DFT results

Within r²SCAN on HSE06 geometries, substitutional boron on the gallium site paired with a native nitrogen interstitial in alpha-GaN (charge +1, spin 1, about Cs symmetry, nucleus: B with 4 N at 1.60 to 1.65 Å, part of the defect, 1.61 Å from the atom with the most spin) is found to have a boron-11 quadrupole coupling constant (QCC) of 0.98 MHz and a Voronoi spin population of the atom of 0.054 electrons.
Within ωB97M-V//r²SCAN+rVV10, trimethyl(pyrrolidino)silane adsorbed on α-cristobalite SiO2(101) with 2.4 OSiMe3 and 2.4 OH per nm² (coverage 0.61 × 10¹⁴ cm⁻², molecular state) (remark: not checked against measurements; distant slab atoms move, so it may depend on the cell's size; one of several forms of this termination) is found to have an E_slab+ads − E_slab − E_ads,free of -0.79 eV.